Simulation summary

formula	space group	theory	result
VBr2·2H2O	C2/m	r2SCAN+U+rVV10 shifted to the HSE06 gap	n<sub>b</sub>(589 nm) 1.71; RI at 589 nm (vibration direction 37° from a) 1.77; principal refractive index at 589 nm (axis inclined 45° to c) 1.84
C8H18N8O4S2	P21/c	r2SCAN+rVV10	V/N 9.3 Å3/atom
Cs<sub>2</sub>YbFe(CN)<sub>6</sub>	Fm-3m, no. 225	r²SCAN	density of states effective mass for electrons 4.7 m₀; N<sub>c</sub> at 300 K 2.5e+20 cm⁻³; energy difference between the first and second conduction bands 0.00 eV; energy offset between the first and second valence bands 0.00 eV
Tm<sub>4</sub>Ir<sub>7</sub>Ge<sub>6</sub>	Im-3m, no. 229	r²SCAN	average QTAIM atomic volume of Tm 13.4 Å³; average QTAIM atomic volume of Ir 19.8 Å³; average QTAIM atomic volume of Ge 15.5 Å³